With ωB97M-V without VV10//ωB97X-D3(BJ), we obtain for gaseous TaCpCl4 (name: tetrachloro(cyclopentadienyl)tantalum) (remark: not checked against measurements) a rotationally averaged electronic polarisability in the static limit of 22.1 Å³.
With r2SCAN, we obtain for zinc blende AlN with Zn on 8.33% of the cation sites and O on 8.33% of the anion sites (stress-free, one quasi-random Al44Zn4N44O4 cell) (remark: not checked against measurements) a lattice parameter a of 4.383 angstrom.
With r2SCAN, we obtain for an In atom (neighbours O at 2.08, 2.09, 2.13, 2.27 and 2.33 Å; nearest metal Zn at 2.93 Å; 2.43 Å from the defect) at an O vacancy (charge +1; the missing O was bonded to 3 In and 1 Ga; nearest metals Ga at 1.8 Å, In at 2.4 Å, In at 2.4 Å, In at 2.5 Å and Ga at 3.6 Å) in a-InGaZnO (In:Ga:Zn = 2:1:2) (remark: not checked against measurements; a learned potential made the glass; this method's Ga and In couplings were 30 to 70% too small in two measured radicals; the isotropic part lacks core polarization; this form is never the stable one in HSE06) an isotropic hyperfine interaction with the indium-115 nucleus of 33.3 MHz, a smallest-magnitude eigenvalue of the In-115 hyperfine matrix of 26.5 MHz, an intermediate-magnitude principal value of the ¹¹⁵In hyperfine tensor of 27.5 MHz and an A<sub>max</sub>(¹¹⁵In) (hyperfine principal value of largest magnitude) of 45.7 MHz.
Calculations on the reaction Si-O + HF → Si-F + H-O of one molecule with one Si-O bond in Si<sub>4</sub>O<sub>5</sub>N<sub>2</sub> with an amorphous structure (single site chosen for a low-energy transition state: bond length 1.64 Å, Si under attack with 3 O and 1 N neighbors, departing O with 2 Si neighbors and a bond angle of 125°) with r2SCAN+rVV10 (remark: a learned potential made the glass) yield a calculated band gap at Γ of the host cell before the molecule is added of 4.25 eV and a calculated E<sub>g</sub> (supercell, Γ, pre-reaction complex) of 4.29 eV.
Calculations on an ordered monolayer of the amine C4H11N (R-NH2 → RNH2*, R = butyl) on clean anatase TiO<sub>2</sub>(101) surface (1-molecule cell, 2.58 molecules/nm²) with rev-vdW-DF2 yield a n(gauche) for the tail bonds of 0 per cell, a mean molecule–substrate bond count of 1 per molecule and a bond length between the molecule's anchoring N atom and the substrate Ti of 2.29 angstrom.
Calculations on the reaction RuO4 → RuO4* (between the inhibitors) at a full inhibitor layer of benzotriazole (bound by benzotriazole → C6H4N3* + ½ H2; 4.7 per nm²) on bare (111) face of copper (surface cell area 1.48 nm², p = 10 Pa) with transition-state theory on r2SCAN+rVV10 (remark: not checked against measurements; from a constrained structure, not a true saddle; the adsorbed precursor is ionized, so this holds only at about one per cell; the inhibitors move aside, over an unknown barrier; the top may be a constrained point on the way into the layer; with estimated vibrations) yield a log10 of the frequency factor for reaction of the adsorbed molecule in s⁻¹ at 250 °C of 12.1 and a common logarithm of the forward reaction rate coefficient (per second, from the adsorbed state) at 250 °C of -1.5.
With harmonic transition-state theory on optB88-vdW//rev-vdW-DF2, we obtain for the reaction NH<sub>3</sub>* + F* → NH<sub>2</sub>* + HF* on the Al/Ni-terminated NiAl(110) surface (remark: the same calculation in rev-vdW-DF2 missed its lab check on barriers) a log₁₀(k<sub>1</sub>/s⁻¹), forward step, per site with θ = 1 for each adsorbed reactant, T = 200 °C of -2.6, a log₁₀(k<sub>1</sub>/s⁻¹), forward step, per site with θ = 1 for each adsorbed reactant, T = 300 °C of -0.2, a log₁₀(k<sub>1</sub>/s⁻¹), forward step, per site with θ = 1 for each adsorbed reactant, T = 400 °C of 1.5 and a 300 °C reverse rate constant per site at unit coverages, log10(k/s⁻¹) of 10.2.
With r2SCAN+rVV10, we obtain for the reaction CH3* + H* → CH4(g) (recombinative desorption) at two neighbouring top atoms (Ge-CH3 and Ge-H) on otherwise H-covered Ge(111) (1.25 nm² cell) (remark: not checked against measurements) a reaction energy ΔE<sub>r</sub> to the isolated products of 1.31 eV, a reaction energy to the adsorbed products, before desorption of 1.14 eV and a desorption energy of the gaseous product of 0.18 eV.
Calculations on a free-standing (110) film of 6 cation layers cut from tetragonal (P42/nmc) Hf0.5Zr0.5O2 (indexed on a 3.6 × 3.6 × 5.2 Å cell, Hf and Zr in alternate planes, in-plane lattice relaxed, with areas as cut, bare) with HSE06 on r2SCAN+rVV10 geometries (remark: this method missed its lab check; the k-mesh can miss a band edge) yield an average bulk-referenced IP of the two surfaces of 9.00 eV.
With r2SCAN+rVV10 in VASP, we obtain for adsorbed SiHCl<sub>3</sub> on clean CoSi<sub>2</sub>(111) with a Si–Co–Si triple layer as the outermost layer (0.91 intact molecules per nm²) (remark: not checked against measurements; at best metastable, as a reacted form is lower in r2SCAN+rVV10) an adsorption energy, negative when adsorption is favourable of -0.41 eV.
Calculations on the reaction O-[C3H9Si]* + Hf(NMe2)4 → O-Hf(NMe2)3* + [C3H9Si]NMe2 (Hf(NMe2)4 = tetrakis(dimethylamido)hafnium) at a full inhibitor layer of (dimethylamino)trimethylsilane (bound by SiMe3(NMe2) + H* → SiC3H9* + C2H7N; 0.7 per nm²) on methylated amorphous SiO2 (a model of SiOCH), with 2.8 Si-CH3 and 1.4 OH per nm² (1.45 nm² cell, gas at 10 Pa) with transition-state theory on optB88-vdW//r2SCAN+rVV10 (remark: not checked against measurements; an unconfirmed saddle; one patch of a glass that a learned potential made; the slab may have a lower form; with estimated vibrations) yield a common logarithm of the forward reaction rate coefficient (per second, from the adsorbed state) at 250 °C of -5.4.
With r2SCAN+rVV10, we obtain for In_Se in free-standing monolayer 2H-WSe<sub>2</sub> (remark: such values missed their lab check) an E(+1/0) - E<sub>VBM</sub> of 0.44 eV, an E<sub>CBM</sub> - E(+1/0) of 1.26 eV, a CTL (+1/0) w.r.t. vacuum of -4.90 eV, an E(0/-1) - E<sub>VBM</sub> of 1.42 eV, an E<sub>CBM</sub> - E(0/-1) of 0.29 eV and a CTL (0/-1) w.r.t. vacuum of -3.93 eV.
With optB88-vdW//rev-vdW-DF2, we obtain for the surface reaction TaNF<sub>4</sub>(a) → TaNF<sub>3</sub>(a) + F(a) on the N termination of ε-TaN(10-11) (remark: this method puts whole depositions too far uphill) a ΔE of reaction with adsorbates at infinite separation of -1.05 eV.
Calculations on wurtzite Al0.75Sc0.25N with B on 8.33% of the cation sites (stress-free, one quasi-random Al32Sc12B4N48 cell, single domain) with r2SCAN+rVV10 (remark: not checked against measurements) yield a piezoelectric tensor component e<sub>33</sub> of 2.25 C/m², a piezoelectric tensor component e<sub>31</sub> of -0.60 C/m², a piezoelectric tensor component e<sub>15</sub> of -0.26 C/m² and an e<sub>31</sub>,eff of a substrate-clamped thin film of -1.73 C/m².
With optB88-vdW//rev-vdW-DF2, we obtain for Rh(111) slab with a CO adsorbate layer (slab cell with a surface area of 1.01 nm²) (remark: the surface itself rearranges; a forced packing, past saturation) a mean energy of adsorption per adsorbed species at 16.9 nm⁻² (more negative = stronger binding, zero = unbound) of -0.99 eV.
Calculations on an interstitial nickel atom in AlSb with DD-RSH-CAM (remark: a lower state may be missing; this method missed its lab check) yield a maximum stable charge state, q<sub>max</sub> of 1 e and a minimum stable charge state of -1 e.
With HISS, we obtain for Rh on Ga's site in InGaZnO4 (space group P2/m) (with its cations ordered, net spin 2 μB at charge 0 and 1 μB at charge -1) (remark: such values missed their lab check) a vertical optical ionization energy, electron to the conduction band, initial charge state -1 of 1.82 eV and a vertical photoluminescence energy for hole capture at charge -1 of 2.22 eV.
Calculations on hexagonal HfCo<sub>6</sub>Ge<sub>6</sub> (space group P6/mmm) with r2SCAN yield a lattice parameter a of 5.005 angstrom and a unit cell dimension c of 7.681 angstrom.
Calculations on a phosphorus–fluorine defect pair (P<sub>N</sub>–F<sub>i</sub>) in GaN (charge 0, spin 1/2, about Cs symmetry, nucleus: N with 4 Ga at 1.93 to 1.98 Å, 3.19 Å from the atom with the most spin) with HSE06 (remark: this charge is never the stable one) yield a smallest-magnitude principal value of the ¹⁴N hyperfine tensor of 9.62 MHz, a nitrogen-14 hyperfine interaction tensor eigenvalue with the middle absolute value of 9.77 MHz, an A(¹⁴N) principal value (largest in magnitude) of 24.1 MHz and a core-polarization contribution to the ¹⁴N isotropic hyperfine coupling constant of -4.70 MHz.
With transition-state theory on HSE06-D3(BJ)//r2SCAN+rVV10, we obtain for the etch step (*Si)3SiH + HBr(g) → (*Si)2SiHBr + *SiH (HBr breaking the Si-Si back bond) on Si(111), with one H on each top Si atom (1.15 nm² cell) (remark: r2SCAN+rVV10 missed its lab check on barriers) a log10 of the gas-surface reaction rate per open site in s⁻¹ at 1 Torr and 25 °C, gas phase as the initial state of -21.4, a log10 of the gas-surface reaction rate per open site in s⁻¹ at 1 Torr and 250 °C, gas phase as the initial state of -10.8, a log10 of the gas-surface reaction rate per open site in s⁻¹ at 1 Torr and 600 °C, gas phase as the initial state of -5.1, a log10 of the kinetic constant in s⁻¹ for the adsorbed molecule passing over the barrier at 25 °C of -15.0 and a log10 of the kinetic constant in s⁻¹ for the adsorbed molecule passing over the barrier at 250 °C of -3.3.
Calculations on the gas-phase ligand exchange SiH2Cl2 + Al(N(CH3)2)3 → SiHCl2N(CH3)2 + AlH(N(CH3)2)2 with PW6B95-D3(BJ)//ωB97X-D3(BJ) (remark: not checked against measurements; a lower saddle may exist) yield a TS enthalpy at 298 K relative to separated reactants (singlet pathway, step 2 of 2) of -20.9 kJ mol⁻¹.
Calculations on CoCp(CO)2 adsorbed on TiN(111), with a full layer of NH in the places of the next N (coverage 1.08 per nm², intact) with r2SCAN+rVV10 (remark: not checked against measurements; an idealized termination) yield an adsorption energy, negative when adsorption is favourable of -0.65 eV.
With r2SCAN+rVV10//rev-vdW-DF2, we obtain for the elementary step cyclo[C(CH<sub>3</sub>)N(CH<sub>3</sub>)SiHN(CH<sub>3</sub>)]* → cyclo[C(CH<sub>3</sub>)N(CH<sub>3</sub>)SiN(CH<sub>3</sub>)]* + H* on the Ir(111) surface (remark: the same calculation in rev-vdW-DF2 missed its lab check) an activation energy (E<sub>a</sub>) relative to the adsorbed reactant state of 1.18 eV.
Calculations on Bi_S defect in a free-standing 1T-SnS<sub>2</sub> monolayer with HSE06 (remark: such sites, shapes and spins missed their lab check) yield a Bader partial charge on the Bi atom, cell charge +1 of 0.83 e, a spin magnetic moment per supercell, charge state 0 of 1 Bohr magnetons, a Bi–Sn bond length to the nearest neighbor (q = 0) of 2.92 angstrom, a Bader partial charge on the Bi atom, cell charge 0 of 0.14 e, a spin magnetic moment per supercell, charge state -1 of 0.0 Bohr magnetons and a Bi–Sn bond length to the nearest neighbor (q = -1) of 2.89 angstrom.